Computed values

formula & space group & theory & result & observed \\
\hline
Fe2O3 & P3121 & r²SCAN+U & formation energy per atom -1.54 eV atom⁻¹ & Fe2O3 (hematite, R-3c): formation enthalpy -196.5 kcal/mol (298 K) \\
hexagonal Li3PS4 & P63mc & r2SCAN & average volume per atom 19.8 A^3/atom & - \\
monoclinic TlSO3F & P21/m & HSE06 & theoretical E_g 6.15 eV & - \\
Mn2VO4 & Cm & r2SCAN & net magnetization 0.00 Bohr magnetons per atom & - \\
orthorhombic AuAsTe & P212121 & r²SCAN+D4 & average volume per atom 26.3 A^3/atom & - \\
ZnCoS2 & P3m1 & r2SCAN & net magnetization 0.00 Bohr magnetons per atom & - \\
orthorhombic CaLaCo4Zn6 & Cmmm & r2SCAN & formation energy per atom -0.09 eV atom⁻¹ & - \\
tetragonal V4SnTe & I4mm & r2SCAN & formation energy per atom -0.17 eV atom⁻¹ & - \\